Computed values

We ran DFT-HSE06 on a (010)-oriented film of Ni1 Se4 V2 (~8 Å thick) and found that its density of electronic states g(E) within roughly 0.2 eV on either side of the Fermi level is 0.341 states/eV per atom.
We ran r²SCAN+rVV10 on the (110) facet of Mo1 Ni2 Ti3 (No. 123) (8.7 Å thin film) and found that its density of electronic states g(E) within roughly 0.2 eV on either side of the Fermi level is 1.144 states/eV per atom.
When Ba1 P2 Pt2 Y1 (No. 164) is calculated with DFT-r2SCAN, the density of electronic states g(E) within roughly 0.2 eV on either side of the Fermi level is 0.213 states/eV per atom.
When a (100)-oriented film of Ca3 Mg2 Zn2 (slab thickness of about 11 Å, indexed in the ordered cell, Mg atoms nearest the surface replaced with In) is calculated with HISS, the density of electronic states g(E) within roughly 0.2 eV on either side of the Fermi level is 0.654 states/eV per atom.